## Nb [Im-3m, No. 229], freestanding nanowire (growth direction [110], diameter 1.34 nm), 36 atoms per unit cell
RPBE on rescaled r2SCAN geometries results
remark: functionals differ widely on its moments
density of states at the Fermi level: 1.51 states/(eV atom)

## WSi2 [I4/mmm, No. 139], isolated 1.78 nm thick (101) slab, 18 atomic layers, Si termination top and bottom, bulk-truncated d_12(Si–W) = 0.99 Å
PBEsol + non-self-consistent spin-orbit coupling on rescaled r2SCAN geometries results
density of states at the Fermi level: 0.395 states/(eV atom)

## Al3Sc [Pm-3m], free-standing 1.89 nm thick (111) film, 8 atomic layers
RPBE on rescaled r2SCAN geometries results
density of states at the Fermi level: 0.396 states/(eV atom)

## Ta [Im-3m], free-standing 1.73 nm diameter [111] nanowire, 37 atoms per repeat
PBEsol on rescaled r2SCAN geometries results
remark: functionals differ widely on its moments; its moments gain little, and may vanish with more k-points
density of states at the Fermi level: 0.941 states/(eV atom)

## Al3Ti [I4/mmm, No. 139], anti-site disordering, D0_22 phase, LRO parameter η = 0.50, 1 = fully ordered, 0 = fully disordered
PBEsol results
remark: a cell changed shape, which a film might not allow
density of states at the Fermi level: 0.57 states/(eV atom)
energy above the perfect crystal: 0.164 eV/atom

## CoSi2 [Fm-3m, No. 225], isolated 0.44 nm thick (100) slab, 3 atomic planes thick, silicon outermost on each side
PBEsol on rescaled r2SCAN geometries results
density of states at the Fermi level: 0.566 states/(eV atom)

## Ru [P63/mmc, No. 194], isolated 0.64 nm thick (0001) slab, 3 monolayers
r2SCAN results
density of states at the Fermi level: 0.922 states/(eV atom)

## amorphous phase of Sc20Al80, melt-quench model
r2SCAN on PBEsol geometries results
remark: a learned potential made the glass
density of states at the Fermi level: 0.46 states/(eV atom)

## PtAl [P213, No. 198], isolated 0.49 nm thick (100) slab, 4 atomic layers, both surfaces Al/Pt-terminated and cleaved 0.92 Å above the next Al/Pt layer
r2SCAN results
density of states at the Fermi level: 0.335 states/(eV atom)

## RuAl [Pm-3m, No. 221], nitrogen atoms inserted at random interstitial positions, 2.8 for every 100 atomic sites of the perfect crystal
r2SCAN on PBEsol geometries results
density of states at the Fermi level: 0.77 states/(eV atom)

## Al2Ca [Fd-3m], antisite disorder, long-range order parameter 0.76, where 1 is ordered and 0 random
LDA on PBEsol geometries results
density of states at the Fermi level: 0.51 states/(eV atom)
energy above the perfect crystal: 0.134 eV/atom

## MoSi2 [I4/mmm, No. 139], vacancies created by randomly removing Si atoms, 9% of Si sites, equivalent to 5.8 per 100 total lattice sites
r2SCAN on PBEsol geometries results
density of states at the Fermi level: 0.43 states/(eV atom)

## TiSi2 [Fddd, No. 70], isolated 1.85 nm thick (010) slab, a < b < c, 27 atomic layers thick, both surfaces Si-terminated, cut 0.72 Å above the next Ti plane
PBEsol on rescaled r2SCAN geometries results
density of states at the Fermi level: 0.461 states/(eV atom)

## Zr2Si [I4/mcm, No. 140], vacancies created by randomly removing Si atoms, 19% of Si sites, equivalent to 6.2 per 100 total lattice sites
r2SCAN on PBEsol geometries results
density of states at the Fermi level: 0.54 states/(eV atom)

## ZrSi2 [Cmcm, No. 63], oxygen atoms inserted at random interstitial positions, 11.8 for every 100 atomic sites of the perfect crystal
PBEsol results
density of states at the Fermi level: 0.27 states/(eV atom)

## Mo [Im-3m], free-standing 1.1 nm thick (100) film, 7 atomic layers, with 10.1 H atoms/nm² adsorbed in an ordered layer on the top face
r2SCAN results
density of states at the Fermi level (per atom of the conductor): 0.823 states/(eV atom)